DFT results

crystal, case, method, calculated band-gap energy [eV]
Bi3SbO2S4, freestanding sheet, r2SCAN, 2.18